First-principles data

| compound | space group | theory | remark | formation energy per atom [eV atom⁻¹] | expt. |
|---|---|---|---|---|---|
| WTi2Ge3 | Amm2 | PET-OMat-S (machine-learned potential) | - | -0.20 | - |
| MgTiN2 | I-42d | r2SCAN meta-GGA | - | -1.49 | - |
| K2PdF3Cl | Amm2 | DFT (PBEsol) | - | -1.98 | - |
| Cu12Zn3Sn | P4/mmm | DFT (PBEsol) | - | -0.04 | - |
| Ti6ZnGa | Pm-3 | SOGGA | - | -0.26 | - |
| ordered Hg0.75Zn0.25S | Amm2 | PET-OMAD-S (machine-learned potential) | - | -0.33 | - |
| W2PdPtNi2 | P4mm | LAK | doubtful: it includes the strain energy of another functional's geometry | 0.12 | - |
| Al2SnTe | I-42d | TM | - | 0.01 | - |
| AgSbS2 | P4mm | MACE-MPA-0 (machine-learned potential) | - | -0.14 | AgSbS2 (phase not stated): formation enthalpy = -103 kJ/mol (298 K, EMF) |
| Pt2Cu3Al2 | R3m | DFT (PBEsol) | - | -0.22 | - |
| Ti3ZrC3 | Cmcm | r2SCAN meta-GGA | - | -0.91 | - |
| LaZnSb | P63/mmc | HSE06 hybrid DFT | doubtful: it includes the strain energy of another functional's geometry | -0.86 | - |
| Ni2CoCuSn4 | P-3m1 | HSE06 hybrid DFT | - | -0.06 | - |
| Cd6ZnS2Se5 | R3m | MS0 | doubtful: it includes the strain energy of another functional's geometry | -0.63 | - |
| Mg4RuAg3 | P4/mmm | DFT-LDA | doubtful: it includes the strain energy of another functional's geometry | -0.14 | - |
| Mg2Zn2Se3Te | C2 | vdW-DF-C09 | doubtful: it includes the strain energy of another functional's geometry | -0.83 | - |